Computed values

SnGe (I-4m2), -1% uniaxial strain along [110] by PBEsol -> unit-cell parameter a 5.448 angstrom, lattice parameter c 3.025 angstrom, crystal density 7.079 g/cm^3, mean nearest-neighbor separation 2.827 angstrom, d$_{min}$(Ge–first shell) 2.827 angstrom, d$_{max}$ from Ge to its first coordination shell 3.025 angstrom